First-principles data

DFT (r2SCAN) predicts that a C-on-N substitution (site 2 of 6) in In₂Ga₃AlN₆ in P3m1 (1 in 18) has an energy of substitution of 3.82 eV.
DFT-PBEsol gives a S-on-N substitution (next to 1 Ge and 3 Si) in GeSi₂N₄ in Imma (1 in 16) an energy of substitution of 3.45 eV.
DFT (r2SCAN) predicts that a Sn-on-P substitution in lithium zinc thiophosphate (LiZnPS₄) in I4̄ (1 in 5) (remark: doubtful) has an energy of substitution of 1.50 eV.
DFT (r2SCAN) gives N substituting for C (next to 3 Si and 1 Ta) in TaWSi2C4 in P3m1 (1 in 16) an energy of substitution of -1.43 eV.
rev-vdW-DF2 predicts that a Se-on-Br substitution in CrAsBr in P3m1 (1 in 9) has an energy of substitution of 0.65 eV.
DFT (LDA) predicts that Rb substituting for K in KO3Br in R3m (1 in 7) has an energy of substitution of -0.05 eV.
SevenNet-l3i5 (machine-learned potential) gives Te substituting for Se in Mg4P2Se in P4/mmm (1 in 4) an energy of substitution of 1.35 eV.
optB88-vdW predicts that a Br-on-Se substitution in WMoSeTe₃ in P3m1 (1 in 4) (remark: doubtful: it includes the strain energy of another functional's geometry) has an energy of substitution of 0.63 eV.
SevenNet-l3i5 (machine-learned potential) gives a Mg-on-Ga substitution in gallium nitride (GaN) in Cmc2₁ (under +1.2% of biaxial strain in the (11-20) plane, 1 in 16) an energy of substitution of 0.10 eV.
PBE+D3(BJ) predicts that an In-on-Mg substitution in antifluorite magnesium germanide in Fm3̄m (1 in 16) (remark: doubtful) has an energy of substitution of 0.84 eV.
DFT (LDA) predicts that a N-on-C substitution (next to 2 Si and 2 Sn) in Sn₄Si₄C₅Ge₃ in Pm (1 in 10) (remark: doubtful: it includes the strain energy of another functional's geometry) has an energy of substitution of -1.31 eV.
PET-OMAD-S (machine-learned potential) gives a Mg-on-Sn substitution in rocksalt tin antimonide in Fm3̄m (1 in 16) an energy of substitution of -0.18 eV.
MACE-MPA-0 (machine-learned potential) gives a B-on-C substitution in Zr₄Al₂CN in P3̄m1 (1 in 4) an energy of substitution of 0.98 eV.
WC gives a Si-on-As substitution in Pt₅CdAs in P4/mmm (1 in 4) (remark: doubtful: it includes the strain energy of another functional's geometry) an energy of substitution of -1.51 eV.
SevenNet-l3i5 (machine-learned potential) predicts that W substituting for Zr in ZrTiN2 in R-3m (1 in 7) has an energy of substitution of 3.55 eV.
optB88-vdW predicts that a Bi-on-Te substitution (site 1 of 2) in Sn₂SSeTe₂ in P3m1 (1 in 8) (remark: doubtful: it includes the strain energy of another functional's geometry) has an energy of substitution of -0.13 eV.